First-principles data

compound & functional & remark & log10(k_1/s⁻¹), forward step, T = 200 °C & log10(k_1/s⁻¹), forward step, T = 300 °C & log10(k_1/s⁻¹), forward step, T = 400 °C & log10 k_b (s⁻¹ per site, unit coverages) at 300 °C \\
\hline
the reaction CH2OH* → HCHO* + H* on Si-terminated tetragonal WSi2(112) & harmonic transition-state theory on rev-vdW-DF2 & this method missed its lab check on barriers & 5.3 & 6.5 & 7.3 & 0.6 \\